r²SCAN+rVV10 on rev-vdW-DF2 geometries run on clean Ta(110) single-crystal surface, ordered monolayer of the phosphonic acid C6H6F9O3P (R-PO(OH)2 → RPO3H* + ½ H2, R = 1H,1H,2H,2H-perfluorohexyl), 2.61 molecules per nm², 1 per cell (remark: this kind of calculation missed its lab check; such changes were mostly too negative) finished: change in work function after coating (Δφ) = -1.06 eV
BEEF-vdW on rev-vdW-DF2 geometries run on 4H-SiC(0001):OH, with a 1:1 ratio of OH to top-layer Si atoms, ordered monolayer of the aminosilane C12H29NSi (O-H* + R-SiMe2(NMe2) → O-SiMe2R* + HNMe2, R = octyl), 2.04 molecules per nm², 1 per cell (remark: this kind of calculation missed its lab check; on the hexagonally stacked one of this polytype's two terraces; such changes were mostly too negative; the uncoated slab has two close forms, which differ in work function) finished: vacuum level shift ΔE_vac on coating, excluding band bending = 0.06 eV
BEEF-vdW on rev-vdW-DF2 geometries run on bare (001)-oriented monoclinic ZrO2 surface, ordered monolayer of the phosphonic acid C8H19O3P (R-PO(OH)2 → RPO3H* + H*, R = octyl, H* on a surface anion), 3.73 molecules per nm², 1 per cell (remark: this kind of calculation missed its lab check; such changes were mostly too negative; the surface may rebuild to a lower form) finished: vacuum level shift ΔE_vac on coating, excluding band bending = -1.07 eV
r²SCAN+rVV10 on rev-vdW-DF2 geometries run on bare (001) facet of the β polymorph of Mo2N, ordered monolayer of the amine C18H39N (R-NH2 → RNH2*, R = octadecyl), 3.69 molecules per nm², 2 per cell (remark: this kind of calculation missed its lab check; r2SCAN+rVV10's magnetism here may be an artefact; such changes were mostly too negative) finished: change in work function after coating (Δφ) = -2.06 eV
optB88-vdW on rev-vdW-DF2 geometries run on bare Ir(111), ordered monolayer of the thiol C11H22S (R-SH → RS* + ½ H2, R = undec-10-enyl), 3.93 molecules per nm², 1 per cell (remark: this kind of calculation missed its lab check; such changes were mostly too negative; noisy by about 0.05 eV) finished: change in work function after coating (Δφ) = -1.65 eV
BEEF-vdW on rev-vdW-DF2 geometries run on unfunctionalized GaN(10-10), ordered monolayer of the carboxylic acid C12H24O3 (R-COOH → RCOO* + H*, R = 11-hydroxyundecyl, H* on a surface anion), 4.06 molecules per nm², 2 per cell (remark: this kind of calculation missed its lab check; such changes were mostly too negative) finished: vacuum level shift ΔE_vac on coating, excluding band bending = -0.10 eV
rev-vdW-DF2 run on bare Pt(111), ordered monolayer of the carboxylic acid C13H26O2 (R-COOH → RCOO* + ½ H2, R = dodecyl), 5 molecules per nm², 1 per cell (remark: this kind of calculation missed its lab check; such changes were mostly too negative) finished: change in work function after coating (Δφ) = -2.20 eV
optB88-vdW on rev-vdW-DF2 geometries run on bare AlN(10-10), ordered monolayer of the thiol C6H6S (R-SH → RS* + H*, R = phenyl, H* on a surface anion), 2.59 molecules per nm², 2 per cell (remark: this kind of calculation missed its lab check; such changes were mostly too negative) finished: vacuum level shift ΔE_vac on coating, excluding band bending = -0.64 eV
rev-vdW-DF2 run on unfunctionalized RuAl(110), ordered monolayer of the thiol C11H25NS (R-SH → RS* + ½ H2, R = 11-aminoundecyl), 3.19 molecules per nm², 2 per cell (remark: this kind of calculation missed its lab check; r2SCAN+rVV10's magnetism here may be an artefact; such changes were mostly too negative) finished: change in work function after coating (Δφ) = -1.00 eV
BEEF-vdW on rev-vdW-DF2 geometries run on bare TiN(100), ordered monolayer of C6H6O (R-OH → RO* + ½ H2, R = phenyl), 3.74 molecules per nm², 1 per cell (remark: this kind of calculation missed its lab check; such changes were mostly too negative) finished: change in work function after coating (Δφ) = 1.00 eV
r²SCAN+rVV10 on rev-vdW-DF2 geometries run on unfunctionalized RuO2(110), ordered monolayer of the amine C4H11N (R-NH2 → RNH2*, R = butyl), 2.55 molecules per nm², 1 per cell (remark: this kind of calculation missed its lab check; r2SCAN+rVV10's magnetism here may be an artefact; such changes were mostly too negative; without spin, though the layer may be magnetic) finished: change in work function after coating (Δφ) = -1.81 eV
rev-vdW-DF2 run on bare (1-102)-oriented α-Al2O3 substrate, ordered monolayer of the sulfonic acid C10H5F17O3S (R-SO3H → RSO3* + H*, R = 1H,1H,2H,2H-perfluorodecyl, H* on a surface anion), 2.05 molecules per nm², 1 per cell (remark: this kind of calculation missed its lab check; such changes were mostly too negative) finished: vacuum level shift ΔE_vac on coating, excluding band bending = 0.07 eV